Crystal, Symmetry, Case, Theory, Remark, Result
Mg3H4O, R-3m, temperature: 300, r²SCAN+rVV10, -, "isotropic average of the lattice thermal conductivity tensor at room temperature without isotopic disorder (phonon Boltzmann equation, r2SCAN meta-GGA) 19.49 W/m-K; relative weight of four-phonon processes in the scattering of heat-conducting phonons at room temperature (r2SCAN Boltzmann transport) 7.0 %; phonon mean free path at 50% cumulative lattice thermal conductivity at room temperature (BTE, r2SCAN) 24.1 nm"
AlGa2N3, P3m1, temperature: 300, r²SCAN, -, "isotropic average of the lattice thermal conductivity tensor at room temperature without isotopic disorder (phonon Boltzmann equation, r2SCAN meta-GGA) 151.63 W/m-K; relative weight of four-phonon processes in the scattering of heat-conducting phonons at room temperature (r2SCAN Boltzmann transport) 3.9 %; phonon mean free path at 50% cumulative lattice thermal conductivity at room temperature (BTE, r2SCAN) 182.0 nm; κ_L(isotopically pure)/κ_L(natural) − 1 (r2SCAN, 300 K) 19.1 %"
silver aluminum selenide, P212121, temperature: 300, r²SCAN, -, "isotropic average of the lattice thermal conductivity tensor at room temperature without isotopic disorder (phonon Boltzmann equation, r2SCAN meta-GGA) 0.46 W/m-K; relative weight of four-phonon processes in the scattering of heat-conducting phonons at room temperature (r2SCAN Boltzmann transport) 20.6 %; phonon mean free path at 50% cumulative lattice thermal conductivity at room temperature (BTE, r2SCAN) 10.0 nm"
Ga2RbCsO4, Pbca, temperature: 300, r²SCAN+rVV10, -, "isotropic average of the lattice thermal conductivity tensor at room temperature without isotopic disorder (phonon Boltzmann equation, r2SCAN meta-GGA) 1.44 W/m-K; relative weight of four-phonon processes in the scattering of heat-conducting phonons at room temperature (r2SCAN Boltzmann transport) 18.3 %; phonon mean free path at 50% cumulative lattice thermal conductivity at room temperature (BTE, r2SCAN) 17.0 nm"
W3Si4O8S6, P-62m, temperature: 300, r²SCAN+rVV10, -, "isotropic average of the lattice thermal conductivity tensor at room temperature without isotopic disorder (phonon Boltzmann equation, r2SCAN meta-GGA) 57.28 W/m-K; relative weight of four-phonon processes in the scattering of heat-conducting phonons at room temperature (r2SCAN Boltzmann transport) 7.2 %; phonon mean free path at 50% cumulative lattice thermal conductivity at room temperature (BTE, r2SCAN) 170.8 nm"
CdCu2P8, P21/c, temperature: 300, r²SCAN+rVV10, -, "isotropic average of the lattice thermal conductivity tensor at room temperature without isotopic disorder (phonon Boltzmann equation, r2SCAN meta-GGA) 0.90 W/m-K; relative weight of four-phonon processes in the scattering of heat-conducting phonons at room temperature (r2SCAN Boltzmann transport) 20.6 %; phonon mean free path at 50% cumulative lattice thermal conductivity at room temperature (BTE, r2SCAN) 3.8 nm"
ZnAlSiN3, P21, temperature: 300, r²SCAN, -, "isotropic average of the lattice thermal conductivity tensor at room temperature without isotopic disorder (phonon Boltzmann equation, r2SCAN meta-GGA) 55.04 W/m-K; relative weight of four-phonon processes in the scattering of heat-conducting phonons at room temperature (r2SCAN Boltzmann transport) 2.9 %; phonon mean free path at 50% cumulative lattice thermal conductivity at room temperature (BTE, r2SCAN) 734.0 nm"
WAsS, R-3m, temperature: 300, r²SCAN+rVV10, -, "isotropic average of the lattice thermal conductivity tensor at room temperature without isotopic disorder (phonon Boltzmann equation, r2SCAN meta-GGA) 35.78 W/m-K; relative weight of four-phonon processes in the scattering of heat-conducting phonons at room temperature (r2SCAN Boltzmann transport) 3.7 %; phonon mean free path at 50% cumulative lattice thermal conductivity at room temperature (BTE, r2SCAN) 166.4 nm"
Zn3Li2Ge3O4N4, P2221, temperature: 300, r²SCAN, -, "isotropic average of the lattice thermal conductivity tensor at room temperature without isotopic disorder (phonon Boltzmann equation, r2SCAN meta-GGA) 22.67 W/m-K; relative weight of four-phonon processes in the scattering of heat-conducting phonons at room temperature (r2SCAN Boltzmann transport) 3.6 %; phonon mean free path at 50% cumulative lattice thermal conductivity at room temperature (BTE, r2SCAN) 134.7 nm"
Ba4Ca2Sn9O24, C2/m, temperature: 300, r²SCAN, -, "isotropic average of the lattice thermal conductivity tensor at room temperature without isotopic disorder (phonon Boltzmann equation, r2SCAN meta-GGA) 5.20 W/m-K; relative weight of four-phonon processes in the scattering of heat-conducting phonons at room temperature (r2SCAN Boltzmann transport) 3.2 %; phonon mean free path at 50% cumulative lattice thermal conductivity at room temperature (BTE, r2SCAN) 50.6 nm"
Rb5AlO4, P21/c, temperature: 300, r²SCAN, -, "isotropic average of the lattice thermal conductivity tensor at room temperature without isotopic disorder (phonon Boltzmann equation, r2SCAN meta-GGA) 0.59 W/m-K; relative weight of four-phonon processes in the scattering of heat-conducting phonons at room temperature (r2SCAN Boltzmann transport) 13.8 %; phonon mean free path at 50% cumulative lattice thermal conductivity at room temperature (BTE, r2SCAN) 5.8 nm"
In3TlS3, Pnnm, temperature: 300, r²SCAN+rVV10, -, "isotropic average of the lattice thermal conductivity tensor at room temperature without isotopic disorder (phonon Boltzmann equation, r2SCAN meta-GGA) 1.14 W/m-K; relative weight of four-phonon processes in the scattering of heat-conducting phonons at room temperature (r2SCAN Boltzmann transport) 10.8 %; phonon mean free path at 50% cumulative lattice thermal conductivity at room temperature (BTE, r2SCAN) 26.4 nm"
Cd2Cs4GeSiTe8, Pca21, temperature: 300, r²SCAN+rVV10, -, "isotropic average of the lattice thermal conductivity tensor at room temperature without isotopic disorder (phonon Boltzmann equation, r2SCAN meta-GGA) 0.23 W/m-K; relative weight of four-phonon processes in the scattering of heat-conducting phonons at room temperature (r2SCAN Boltzmann transport) 22.0 %; phonon mean free path at 50% cumulative lattice thermal conductivity at room temperature (BTE, r2SCAN) 7.9 nm"
V2Rh2Ge9, Imm2, temperature: 300, r²SCAN, -, "isotropic average of the lattice thermal conductivity tensor at room temperature without isotopic disorder (phonon Boltzmann equation, r2SCAN meta-GGA) 13.29 W/m-K; relative weight of four-phonon processes in the scattering of heat-conducting phonons at room temperature (r2SCAN Boltzmann transport) 4.8 %; phonon mean free path at 50% cumulative lattice thermal conductivity at room temperature (BTE, r2SCAN) 124.7 nm; κ_L(isotopically pure)/κ_L(natural) − 1 (r2SCAN, 300 K) 6.0 %"
MoW2S6, P3m1, temperature: 300, r²SCAN+rVV10, -, "isotropic average of the lattice thermal conductivity tensor at room temperature without isotopic disorder (phonon Boltzmann equation, r2SCAN meta-GGA) 134.80 W/m-K; relative weight of four-phonon processes in the scattering of heat-conducting phonons at room temperature (r2SCAN Boltzmann transport) 3.9 %; phonon mean free path at 50% cumulative lattice thermal conductivity at room temperature (BTE, r2SCAN) 297.5 nm"
Sn3In14Mg3Y4N24, P3, "temperature: 300, grain: 50", r²SCAN, -, "isotropic average of the lattice thermal conductivity tensor at room temperature without isotopic disorder (phonon Boltzmann equation, r2SCAN meta-GGA) 15.86 W/m-K; relative weight of four-phonon processes in the scattering of heat-conducting phonons at room temperature (r2SCAN Boltzmann transport) 4.0 %; phonon mean free path at 50% cumulative lattice thermal conductivity at room temperature (BTE, r2SCAN) 142.8 nm"
Ta2BiLaCa4O12, P21, temperature: 300, r²SCAN, -, "isotropic average of the lattice thermal conductivity tensor at room temperature without isotopic disorder (phonon Boltzmann equation, r2SCAN meta-GGA) 1.76 W/m-K; relative weight of four-phonon processes in the scattering of heat-conducting phonons at room temperature (r2SCAN Boltzmann transport) 11.6 %; phonon mean free path at 50% cumulative lattice thermal conductivity at room temperature (BTE, r2SCAN) 27.3 nm"
AgCuP4, P-1, temperature: 300, r²SCAN, -, "isotropic average of the lattice thermal conductivity tensor at room temperature without isotopic disorder (phonon Boltzmann equation, r2SCAN meta-GGA) 1.09 W/m-K; relative weight of four-phonon processes in the scattering of heat-conducting phonons at room temperature (r2SCAN Boltzmann transport) 21.0 %; phonon mean free path at 50% cumulative lattice thermal conductivity at room temperature (BTE, r2SCAN) 11.3 nm"
Mg2Eu3Sr3Si4O16, P2/c, temperature: 300, r²SCAN, without scattering by spins, "isotropic average of the lattice thermal conductivity tensor at room temperature without isotopic disorder (phonon Boltzmann equation, r2SCAN meta-GGA) 1.31 W/m-K"
tantalum carbosulfide, P3m1, temperature: 300, r²SCAN+rVV10, "without scattering by electrons; metallic, and in good metals electrons carry most of the heat; the lattice part leaves out scattering by electrons, so may be too high", "isotropic average of the lattice thermal conductivity tensor at room temperature without isotopic disorder (phonon Boltzmann equation, r2SCAN meta-GGA) 40.04 W/m-K"
B2OS2, R-3m, temperature: 300, r²SCAN+rVV10, -, "isotropic average of the lattice thermal conductivity tensor at room temperature without isotopic disorder (phonon Boltzmann equation, r2SCAN meta-GGA) 45.02 W/m-K; relative weight of four-phonon processes in the scattering of heat-conducting phonons at room temperature (r2SCAN Boltzmann transport) 8.0 %; phonon mean free path at 50% cumulative lattice thermal conductivity at room temperature (BTE, r2SCAN) 187.0 nm"
WSiP3, R3m, temperature: 300, r²SCAN+rVV10, -, "isotropic average of the lattice thermal conductivity tensor at room temperature without isotopic disorder (phonon Boltzmann equation, r2SCAN meta-GGA) 67.27 W/m-K; relative weight of four-phonon processes in the scattering of heat-conducting phonons at room temperature (r2SCAN Boltzmann transport) 6.0 %; phonon mean free path at 50% cumulative lattice thermal conductivity at room temperature (BTE, r2SCAN) 187.9 nm"
C3F, R-3m, temperature: 300, r²SCAN+rVV10, -, "isotropic average of the lattice thermal conductivity tensor at room temperature without isotopic disorder (phonon Boltzmann equation, r2SCAN meta-GGA) 291.71 W/m-K; relative weight of four-phonon processes in the scattering of heat-conducting phonons at room temperature (r2SCAN Boltzmann transport) 10.8 %; phonon mean free path at 50% cumulative lattice thermal conductivity at room temperature (BTE, r2SCAN) 167.1 nm"